ordered Hf₀.₅Ti₀.₅O₂ (P2₁/m), N_O (site 1 of 4), site fraction 1/16 by r2SCAN → M_tot per cell 1 Bohr magnetons, maximum spin magnetic moment on a single atom 0.618 Bohr magnetons
Ga₅AlN₆ (Cm), V_N× (site 1 of 6), supercell size: 36 atoms by PBEsol (remark: doubtful: the moment doesn't fit the electron count, so bands are partly filled on this k-mesh) → M_tot per cell 0.554 Bohr magnetons, maximum spin magnetic moment on a single atom 0.086 Bohr magnetons
HfZrSiGeO₈ (I-4), vanadium atom occupying a Zr lattice site, site fraction 1/4 by r2SCAN → M_tot per cell 1 Bohr magnetons, maximum spin magnetic moment on a single atom 0.958 Bohr magnetons
potassium niobium oxide (KNbO₃) (Amm2), V_K×, supercell size: 30 atoms by PBEsol (remark: doubtful) → M_tot per cell 0.328 Bohr magnetons, maximum spin magnetic moment on a single atom 0.031 Bohr magnetons
Y₂Sc₃InN₆ (Pm), V_Sc× (site 3 of 3), supercell size: 36 atoms by PBE (remark: doubtful: the moment doesn't fit the electron count, so bands are partly filled on this k-mesh) → M_tot per cell 1.5 Bohr magnetons, maximum spin magnetic moment on a single atom 0.170 Bohr magnetons
ZrCoNiSi2 (I-4m2), Ta substituting for Zr, 1 in 5 by r2SCAN (remark: doubtful) → M_tot per cell 5.67 Bohr magnetons
Cs₂Mn₃S₄ (Ibam), Fe_Mn (site 1 of 2), 16.7% Fe substitution by PBEsol (remark: not the ground state) → M_tot per cell 27 Bohr magnetons, maximum spin magnetic moment on a single atom 4.184 Bohr magnetons
barium tetrafluorostannate (BaSnF₄) (P4/nmm), Sb_Sn, site fraction 1/4 by LDA (remark: doubtful) → M_tot per cell 0.310 Bohr magnetons, maximum spin magnetic moment on a single atom 0.034 Bohr magnetons
molybdenum diselenide (MoSe₂), vanadium atom occupying a Mo lattice site in a sheet, 25% V substitution by LDA (VWN) (remark: doubtful) → M_tot per cell 0.500 Bohr magnetons, maximum spin magnetic moment on a single atom 0.217 Bohr magnetons
In4PAs3 (P3m1), neutral As vacancy (site 2 of 3), 32-atom cell by PBE+D3(BJ) (remark: doubtful) → M_tot per cell 0.214 Bohr magnetons, maximum spin magnetic moment on a single atom 0.038 Bohr magnetons
α-quartz silicon dioxide (P3₁21), Sb_Si, 11.1% Sb substitution by PBE → M_tot per cell 1 Bohr magnetons, maximum spin magnetic moment on a single atom 0.489 Bohr magnetons
Cs₆AuCuO₂ (P-6m2), V_Cs× (site 2 of 2), supercell size: 30 atoms by WC → M_tot per cell 1 Bohr magnetons, maximum spin magnetic moment on a single atom 0.243 Bohr magnetons
ordered Cd₀.₅Hg₀.₅Te (R3m), Sb_Te (next to 3 Cd and 1 Hg), site fraction 1/14 by mBJ (remark: doubtful) → M_tot per cell 0.246 Bohr magnetons, maximum spin magnetic moment on a single atom 0.045 Bohr magnetons
ZrNCl (R-3m), neutral Cl interstitial, 24-atom cell by SCAN (remark: doubtful: the moment doesn't fit the electron count, so bands are partly filled on this k-mesh) → M_tot per cell 0.500 Bohr magnetons, maximum spin magnetic moment on a single atom 0.196 Bohr magnetons
In₂AlAs₃ (I-4m2), V_In×, supercell size: 30 atoms by PBE+D3(BJ) → M_tot per cell 1.026 Bohr magnetons, maximum spin magnetic moment on a single atom 0.168 Bohr magnetons
Pt₃PO₄F₃ (R3), N_O (4-fold site), 25% N substitution by PBE → M_tot per cell 1 Bohr magnetons, maximum spin magnetic moment on a single atom 0.169 Bohr magnetons
ordered Sc₀.₅Al₀.₅N (P3m1), C_N (site 2 of 6), site fraction 1/18 by LDA → M_tot per cell 1 Bohr magnetons, maximum spin magnetic moment on a single atom 0.638 Bohr magnetons
ScGaAl₂N₄ (P3m1), V_N× (next to 3 Ga and 1 Sc), supercell size: 32 atoms by PBE (remark: doubtful) → M_tot per cell 0.114 Bohr magnetons, maximum spin magnetic moment on a single atom 0.012 Bohr magnetons
Si₂CO₆ (C2), B_C, 25% B substitution by PBEsol+D3(BJ) → M_tot per cell 0.972 Bohr magnetons, maximum spin magnetic moment on a single atom 0.211 Bohr magnetons
scandium aluminate (ScAlO₃) (R3c), V_Al×, supercell size: 40 atoms by PBEsol → M_tot per cell 2.999 Bohr magnetons, maximum spin magnetic moment on a single atom 0.344 Bohr magnetons
GeSi2O6 (C2), N substituting for O (site 2 of 3), 4.17% N by PBE → M_tot per cell 1 Bohr magnetons, maximum spin magnetic moment on a single atom 0.302 Bohr magnetons
HfTi₂VO₈ (Pm), Vac_O× (site 4 of 8), supercell size: 24 atoms by PBEsol → M_tot per cell 4 Bohr magnetons, maximum spin magnetic moment on a single atom 1.133 Bohr magnetons
Sn₅SiGe₆ (P3m1), As_Ge (site 5 of 6), 5.56% As substitution by PBEsol+D3(BJ) (remark: doubtful) → M_tot per cell 0.001 Bohr magnetons, maximum spin magnetic moment on a single atom 0.000 Bohr magnetons
CdZn7S8 (P3m1), Ag substituting for Cd, 1 in 4 by PBE (remark: doubtful: the moment doesn't fit the electron count, so bands are partly filled on this k-mesh) → M_tot per cell 0.556 Bohr magnetons, maximum spin magnetic moment on a single atom 0.095 Bohr magnetons